amorphous Si51Ca49 oxynitride with 48% N was studied in r2SCAN with HSE06's shift (remark: a learned potential made the glass), where its calculated optical band gap (Tauc) equals 4.59 eV and its n at 633 nm equals 1.874.
Within r²SCAN, amorphous Ge30Sn25Zn25W20 oxide (remark: a learned potential made the glass) is found to have a static relative permittivity εr of 11.0.
Within r2SCAN with HSE06's shift, amorphous Ge15P15Se35Te35 (remark: a learned potential made the glass) is found to have a n at 1550 nm of 3.187.
Within r2SCAN+rVV10, a-Zn0.55Ge0.25W0.2Ox (remark: a learned potential made the glass) is found to have a mass density of 5.559 g/cc, a Young's modulus E of 64.6 GPa, a ⟨CN_cation⟩ of 4.48, an average nearest-neighbor bond length of 1.900 Å and a formation energy per atom of -1.84 eV/atom.
a-Te0.79Si0.21 was studied in r²SCAN (remark: a learned potential made the glass), where its static relative permittivity εr equals 19.3.
a-Si0.5B0.45Zr0.05Ox was studied in r2SCAN with HSE06's shift (remark: a learned potential made the glass), where its calculated optical band gap (Tauc) equals 6.52 eV and its n at 633 nm equals 1.489.
a-Te0.37Ge0.35As0.15Sb0.13 was studied in r2SCAN with HSE06's shift (remark: a learned potential made the glass; this method failed a lab check: Tauc gap, between like materials), where its calculated optical band gap (Tauc) equals 0.406 eV.
Within r²SCAN, a-Ta0.5Ti0.37Pb0.13Ox (remark: a learned potential made the glass) is found to have a static relative permittivity εr of 22.4.
a-Si0.66B0.34Ox was studied in r2SCAN with HSE06's shift (remark: a learned potential made the glass), where its calculated optical band gap (Tauc) equals 8.28 eV and its n at 633 nm equals 1.448.
Within r²SCAN, amorphous Si39Ge21Te40 (remark: a learned potential made the glass) is found to have a static relative permittivity εr of 18.8.
Within r2SCAN with HSE06's shift, amorphous aluminum boron silicon oxynitride (Al0.47B0.34Si0.19O1.478N0.078) (remark: a learned potential made the glass) is found to have a calculated optical band gap (Tauc) of 6.40 eV and a n at 633 nm of 1.602.
Within r2SCAN with HSE06's shift, a-Se0.74As0.2Sb0.06 (remark: a learned potential made the glass) is found to have a n at 1550 nm of 2.833.
Within r2SCAN+rVV10, amorphous Pb50Ba20Te30 oxide (remark: a learned potential made the glass) is found to have a mass density of 6.817 g/cc, a Young's modulus E of 30.0 GPa, a ⟨CN_cation⟩ of 4.50, an average nearest-neighbor bond length of 2.375 Å and a formation energy per atom of -1.55 eV/atom.
Within r2SCAN with HSE06's shift, a-Hf0.65Al0.35Ox (remark: a learned potential made the glass) is found to have a calculated optical band gap (Tauc) of 5.71 eV and a n at 633 nm of 1.970.
a-Zn0.56Si0.3Sn0.14Ox was studied in r²SCAN (remark: a learned potential made the glass), where its static relative permittivity εr equals 10.1.
Within r2SCAN+rVV10, amorphous silicon aluminum boron yttrium oxynitride (Si0.63Al0.22B0.1Y0.05O0.511N0.87) (remark: a learned potential made the glass) is found to have a mass density of 3.017 g/cc, a Young's modulus E of 172 GPa, a ⟨CN_cation⟩ of 4.08, an average nearest-neighbor bond length of 1.778 Å and a formation energy per atom of -1.79 eV/atom.
Within r²SCAN, a-Se0.62Ge0.25Ga0.13 (remark: a learned potential made the glass) is found to have a static relative permittivity εr of 11.2.
a-La0.6Ti0.25Zr0.1Ta0.05Ox was studied in r2SCAN with HSE06's shift (remark: a learned potential made the glass), where its calculated optical band gap (Tauc) equals 4.81 eV and its n at 633 nm equals 2.112.
amorphous silicon oxynitride (SiO0.444N1.037) was studied in r2SCAN with HSE06's shift (remark: a learned potential made the glass), where its calculated optical band gap (Tauc) equals 5.00 eV and its n at 633 nm equals 1.899.
amorphous silicon magnesium oxynitride (Si0.85Mg0.15O0.74N0.74) was studied in r²SCAN (remark: a learned potential made the glass), where its static relative permittivity εr equals 7.01.
Within r²SCAN, a-Si0.68P0.19Zr0.13Ox (remark: a learned potential made the glass) is found to have a static relative permittivity εr of 5.07.
a-Ga-In-O (cation ratio Ga:In = 52:48) was studied in r2SCAN+rVV10 (remark: a learned potential made the glass), where its mass density equals 6.065 g/cc, its Young's modulus E equals 108 GPa, its ⟨CN_cation⟩ equals 5.10, its average nearest-neighbor bond length equals 2.033 Å and its formation energy per atom equals -1.90 eV/atom.
amorphous Ta55Te45 oxide was studied in r²SCAN (remark: a learned potential made the glass), where its static relative permittivity εr equals 19.5.
Within r²SCAN, amorphous Pb19Te81 oxide (remark: a learned potential made the glass) is found to have a static relative permittivity εr of 25.7.